Computed values

Calculations on bcc Mo(100) under a thin melt-quenched SiO2 layer (layer of 40 atoms per nm², mean of 2 samples, 159 Å² surface cell) with r²SCAN (remark: a learned potential made the layer; the bare face reconstructs in this cell) yield an average Mo-O bonding distance, added atoms to substrate atoms of 2.13 angstrom and an average Mo-Si bonding distance, added atoms to substrate atoms of 2.64 angstrom.